First-principles data

triclinic Ge4Se3S [P-1, triclinic], Ir_{Ge} center, an ordered alloy, on the 2i site with 1 S + 2 Se neighbours at a mean 2.53 Å by r²SCAN+rVV10 (remark: the spin is unsure) → unpaired electron count at charge +1 0.0, unpaired electron count at charge 0 1, unpaired electron count at charge -1 0.0, unpaired electron count at charge -2 1, unpaired electron count at charge -3 0.0, Ir local moment for q = 0 (PAW sphere) 0.28 μ_B
cubic InAl3P4 [P-43m, cubic], Pt_{In} center, an ordered alloy by r2SCAN (remark: the spin is unsure) → unpaired electron count at charge +2 1, unpaired electron count at charge -2 1, Pt local moment for q = +2 (PAW sphere) 0.25 μ_B, Pt local moment for q = -2 (PAW sphere) 0.35 μ_B
zircon-type ZrSiO4, Ta_{Zr} center by r2SCAN → unpaired electron count at charge +1 0.0, unpaired electron count at charge 0 1, Ta local moment for q = 0 (PAW sphere) 0.75 μ_B
tetragonal Al2SbAs [P-4m2, tetragonal], Ni_{Al} center, an ordered alloy by r²SCAN+rVV10 → unpaired electron count at charge 0 1, unpaired electron count at charge -1 2, Ni local moment for q = 0 (PAW sphere) 0.85 μ_B, Ni local moment for q = -1 (PAW sphere) 1.11 μ_B
tetragonal InAlP2 [P-4m2, tetragonal], Ru_{i} center by r2SCAN (remark: the spin is unsure; a lower state may be missing) → unpaired electron count at charge +2 0.0, unpaired electron count at charge +1 1, unpaired electron count at charge 0 2, unpaired electron count at charge -1 1, unpaired electron count at charge -2 0.0, Ru local moment for q = +1 (PAW sphere) 0.70 μ_B
monoclinic GaAl7N8 [Cm, monoclinic], Mn_{i} center, an ordered alloy by r2SCAN (remark: a lower state may be missing) → unpaired electron count at charge +4 3, unpaired electron count at charge +3 2, unpaired electron count at charge +1 0.0, unpaired electron count at charge 0 3, unpaired electron count at charge -2 3, Mn local moment for q = +4 (PAW sphere) 2.68 μ_B
cubic InAl3As4 [P-43m, cubic], C_{i} center, an ordered alloy by r2SCAN (remark: the spin is unsure; a lower state may be missing) → unpaired electron count at charge +1 1, unpaired electron count at charge 0 0.0, unpaired electron count at charge -1 1, unpaired electron count at charge -2 0.0, C local moment for q = +1 (PAW sphere) 0.37 μ_B, C local moment for q = -1 (PAW sphere) 0.36 μ_B
zinc-blende GaSb [F-43m], Ba on Ga's site by r²SCAN+rVV10 → unpaired electron count at charge +1 0.0, unpaired electron count at charge 0 1, unpaired electron count at charge -1 0.0, Ba local moment for q = 0 (PAW sphere) 0.02 μ_B
HfZrO4 [P-1], Pt on Zr's site, an ordered alloy by r2SCAN (remark: the spin is unsure) → unpaired electron count at charge +1 1, unpaired electron count at charge 0 0.0, unpaired electron count at charge -2 0.0, unpaired electron count at charge -4 0.0, Pt local moment for q = +1 (PAW sphere) 0.36 μ_B
cubic lanthana [Ia-3, cubic], W_{La} center, on the 24d site with 6 O neighbours at a mean 2.45 Å by r2SCAN (remark: the spin is unsure) → unpaired electron count at charge +3 0.0, unpaired electron count at charge +2 1, unpaired electron count at charge +1 0.0, unpaired electron count at charge 0 1, unpaired electron count at charge -1 2, W local moment for q = +2 (PAW sphere) 0.81 μ_B
zinc-blende CdTe [F-43m], Mn on Cd's site by r²SCAN+rVV10 → unpaired electron count at charge 0 5, Mn local moment for q = 0 (PAW sphere) 4.38 μ_B
cubic BAs [F-43m], Au on B's site by r2SCAN (remark: the spin is unsure) → unpaired electron count at charge +1 1, unpaired electron count at charge 0 0.0, unpaired electron count at charge -1 1, unpaired electron count at charge -2 0.0, Au local moment for q = +1 (PAW sphere) 0.16 μ_B, Au local moment for q = -1 (PAW sphere) 0.17 μ_B
CaF2 [Fm-3m], interstitial Pt by r2SCAN (remark: the spin is unsure; a lower state may be missing) → unpaired electron count at charge +1 1, unpaired electron count at charge 0 0.0, unpaired electron count at charge -2 0.0, Pt local moment for q = +1 (PAW sphere) 0.83 μ_B
Aurivillius-phase SBT [Cmc21, orthorhombic], Cd_{Ta} center by r2SCAN → unpaired electron count at charge +1 0.0, unpaired electron count at charge 0 1, unpaired electron count at charge -3 0.0, Cd local moment for q = 0 (PAW sphere) 0.02 μ_B
ceria (cerium dioxide), Cd_{Ce} center by r2SCAN → unpaired electron count at charge +3 1, unpaired electron count at charge +2 0.0, unpaired electron count at charge +1 1, unpaired electron count at charge 0 0.0, unpaired electron count at charge -2 0.0
hexagonal germania, Ag_{i} center by r2SCAN (remark: the spin is unsure; a lower state may be missing) → unpaired electron count at charge +2 1, unpaired electron count at charge +1 0.0, Ag local moment for q = +2 (PAW sphere) 0.49 μ_B